Calculated properties

(11-20) face of alpha-AlF<sub>3</sub>, ligand transfer F* + Hhfac → hfac* + HF, which hands hfac to a top Al atom (originally bonded to 5 F), A = 1.39 nm² per surface cell
functional: HSE06-D3(BJ)//r2SCAN+rVV10
remark: not checked against measurements; includes a rearrangement after desorption
desorption energy of the gaseous product: -0.56 eV

monoclinic HfO2 (space group P21/c), interstitial Ni, net spin 1 μB at charge -1 and 0 μB at charge -2
functional: DD-r2SCAN
remark: one charge is never the lowest (negative U)
transition level above valence band (-1/-2): 5.69 eV
transition level below conduction band (-1/-2): 0.89 eV

am-Ga<sub>2</sub>O<sub>3</sub>, O atom (bonded to 3 Ga; 2.54 Å from the defect) at an O vacancy holding one H (charge -1; as H on metal; the missing O was bonded to 3 Ga; nearest metals Ga at 1.5 Å, Ga at 1.8 Å, Ga at 2.2 Å, Ga at 3.3 Å and Ga at 3.4 Å)
functional: r2SCAN meta-GGA
remark: not checked against measurements; a learned potential made the glass; metals trap two of the electrons; without the cell's charged background, about 0.2 eV higher per unit of positive charge; with the core hole its sign may differ
initial-state O 1s binding-energy shift (relative to its element's mean in the defect-free film): 0.21 eV
initial-state O 1s binding-energy shift (relative to the same atom without the defect): -0.27 eV

the reaction Co(iPr-dad)2* → Co(CH3CH(CH3)NCHCNCH(CH3)CH3)(iPr-dad)* + H* on Si-terminated CoSi2(111) precovered with 6.1 Co per nm², 1.49 nm² cell, iPr-dad: 1,4-diisopropyl-1,4-diazabutadiene
functional: harmonic transition-state theory on RPBE//rev-vdW-DF2
remark: may be too fast, as any rise to the separated fragments isn't counted
log10 of the reaction probability per collision from the gas (300 °C): -12.0

SiH<sub>3</sub>CH<sub>3</sub> adsorbed on the N(CH<sub>3</sub>)<sub>2</sub>-precovered Si-terminated NbSi<sub>2</sub>(10-12) surface (3.9 N(CH<sub>3</sub>)<sub>2</sub>/nm²), lateral cell area: 1.53 nm²
functional: rev-vdW-DF2
remark: an adsorbed state may be short-lived
net Bader charge on the adsorbate: 0.00 e
work function change on adsorption: 0.00 eV
highest harmonic wavenumber of the adsorbate: 3025 cm-1

clean β2(2×4)-reconstructed InAs(001), reaction AsH3(g) → AsH2* + H* (dissociative adsorption; AsH2 goes to the In atom and H to the As atom) at a threefold atom at the trench's edge and the dimer atom that it bears (bare In and bare As), lateral cell area of 2.96 nm²
functional: transition-state theory on rev-vdW-DF2//r2SCAN+rVV10
remark: r2SCAN+rVV10 missed its lab check on barriers
log10 of the rate of crossing the barrier in s⁻¹ (from the gas at 1 Torr, per free site, 400 °C): -1.7
log10 of the rate of crossing the barrier in s⁻¹ (from the gas at 1 Torr, per free site, 550 °C): -0.9
log10 of the rate of crossing the barrier in s⁻¹ (from the gas at 1 Torr, per free site, 700 °C): -0.3
log10 of the rate constant of crossing the barrier in s⁻¹ (from the adsorbed state, 400 °C): 5.3
log10 of the rate constant of crossing the barrier in s⁻¹ (from the adsorbed state, 550 °C): 6.5
log10 of the rate constant of crossing the barrier in s⁻¹ (from the adsorbed state, 700 °C): 7.4

Rh(hfac)(CO)<sub>2</sub>* → Rh(hfac)(CO)* + CO* on Rh(211) at 5.6 Al per nm² precoverage, 1.78 nm² cell, hfac: hexafluoroacetylacetonate
functional: optB88-vdW//rev-vdW-DF2
remark: the same calculation in rev-vdW-DF2 missed its lab check on clean surfaces' barriers
energy of the transition state relative to the gas-phase reactant: -5.30 eV

AlN(10-10), with one NH2 on each top Al and one H on each top N, band of the rock of NH2 bonded to Al (mixed with the wag of NH2 bonded to Al and Hf; the higher in wavenumber of 2 such; 2 modes per cell) at the reacting site before the step N-H* + N-Hf(NH2)3* → (N)2Hf(NH2)2* + NH3 (earlier: HfCl4 binds at N-H and loses Cl as HCl, then NH3 replaces the grafted group's Cl with NH2, releasing HCl (three times)), 0.9 nm² cell
functional: r2SCAN+rVV10
remark: not checked against measurements
infrared intensity (per cell, field normal to the surface): 2.0 km/mol